Computed values

reaction Ni(tmeda)Cl2* + SiCl3* → Ni(tmeda)Cl* + SiCl4* on Ni/Si-terminated NiSi(111), tmeda: tetramethylethylenediamine
functional: optB88-vdW//rev-vdW-DF2
remark: this method puts whole depositions too far uphill
energy of reaction with all species adsorbed separately: -0.42 eV

TiSi2 [Fddd], substitutional F impurity at the Si site, axes labelled so that c > b > a
functional: RPBE + defect scattering theory
remark: not checked against measurements
average residual resistivity per at.% over crystal directions, dilute limit: 26.9 μΩ cm per at.%

an isolated pair of neutral Re and Hg atoms, lowest electronic state found, head-on collision, by centre-of-mass energy
functional: scalar-relativistic CCSD(T)
remark: not checked against measurements
r_min at 300 eV: 1.026 Å

one Cl atom replacing one O atom in amorphous In-Ga-Zn oxide (In:Ga:Zn atomic ratio 5:1:3), site average
functional: HISS
remark: a learned potential made the glass; not checked against measurements; the sites that gave a value needn't be typical
O vacancy filling energy relative to ½Cl2 (q = 0 empty, q = +1 filled, EF at the CBM, negative if exothermic): -1.36 eV
O vacancy filling energy relative to ½Cl2 (q = +2 empty, q = +1 filled, EF at the CBM, negative if exothermic): -1.62 eV

WC [P-6m2], free-standing 1.33 nm diameter [0001] nanowire, 38 atoms per repeat, as W19C19
functional: RPBE on rescaled r²SCAN geometries
remark: this method missed its lab check on elements' work functions; partly reconstructed from the ideal cut
WF: 4.80 eV

gaseous MoCp(NH2)⁻, doublet, anion of: amido(cyclopentadienyl)molybdenum
functional: PBE0-D3(BJ)//ωB97X-D3(BJ)
electronic energy of the quartet relative to the doublet: 0.15 eV

WCl6 adsorption on Si(100)-2×1 with a single H on each atom of every dimer, non-dissociative adsorption, θ = 0.85 nm⁻²
functional: r²SCAN+rVV10
remark: the gap nearly closes, so it's sensitive to the cell and method
shortest nonbonded Cl···Si distance between adsorbate Cl and surface Si: 3.36 Å
maximum change in W–Cl bond length upon adsorption: 0.017 Å

bare Mo(110), reaction [C4H9S]* + Hf(NMe2)4 → NMe2* + [C4H9S]Hf(NMe2)3 (Hf(NMe2)4 = tetrakis(dimethylamido)hafnium) at a full inhibitor layer of butanethiol (bound by BuSH → C4H9S* + ½ H2; 5.9 per nm²), 1.54 nm² cell
functional: rev-vdW-DF2//r²SCAN+rVV10
remark: not checked against measurements; an inhibitor lifts off the surface, over an unknown barrier; from a constrained structure, not a true saddle
ETS − E(separated reactants): 6.45 eV
barrier height measured from the adsorbed state: 6.99 eV

β-Si3N4(0001) with 6.0 NH2 and 6.0 NH per nm², band of the rock of NH2 bonded to Si (3 modes per cell) at the reacting site before the step N-H* + Hf(OMe)4 → N-Hf(OMe)3* + MeOH, 1.5 nm² cell
functional: r²SCAN+rVV10
remark: not checked against measurements; less sure, as it couples to atoms that were held
surface-normal component of the infrared intensity per cell: 7.5 km/mol

stepped Ru(10-15) with one Ru atom at a depth of 2.3 Å replaced by N, off-site relaxation of N
functional: BEEF-vdW on rescaled rev-vdW-DF2 geometries
remark: the same calculation in rev-vdW-DF2 missed its lab check on pure metals
ΔE for host + NH3(g) → host with N in place of one Ru + 3/2 H2(g) + Ru(s): 2.22 eV
seg. energy (ref. like site at depth 3.9 Å, negative favors this site): -1.53 eV

gaseous AlMeI, name: iodo(methyl)aluminium
functional: binary-encounter-Bethe (BEB) theory on Hartree-Fock orbitals with an ωB97M-V threshold
remark: not checked against measurements
electron-impact ionization rate constant (Maxwellian EEDF, Te = 2 eV): 9.1e-16 m³/s
electron-impact ionization rate constant (Maxwellian EEDF, Te = 3 eV): 5.4e-15 m³/s
electron-impact ionization rate constant (Maxwellian EEDF, Te = 5 eV): 2.7e-14 m³/s
electron-impact ionization rate constant (Maxwellian EEDF, Te = 10 eV): 1.1e-13 m³/s

ferroelectric Pca2_1 Hf0.5Zr0.5O2(001) film sandwiched between Mo(110) electrodes under short-circuit conditions, 8 cation planes thick, ordered alloy, bcc Mo strained to fit the film, abrupt single-domain model, polarization counted from cubic fluorite, with 1/6 O removed for each outermost cation at its top interface, polarized toward the top interface
functional: RPBE on r²SCAN+rVV10 geometries
remark: the same calculation in HSE06 missed its lab check
electron barrier Φe at the interface with negative bound polarization charge: 1.47 eV
EC − EF at the interface that the polarisation points towards: 1.34 eV
hole injection barrier at the electrode from which the polarization points away: 2.69 eV
Schottky barrier for holes ΦBp (P toward the contact): 2.83 eV